A pair made of a substitutional O impurity at the N site and a substitutional Li impurity at the Ga site in wurtzite GaN (P6₃mc) (q = 0, S = 1/2, approximate Cs symmetry) was studied in HSE06 hybrid DFT, where its total gallium spin population equals -0.02 electrons, its total lithium spin population equals 0.02 electrons, its total nitrogen spin population equals 1.00 electrons and its total oxygen spin population equals 0.00 electrons.